First-principles data

- tetragonal Ir2CoAl3 in P4/mmm: MACE-MPA-0 (machine-learned potential) atomic volume 13.0 Å3/atom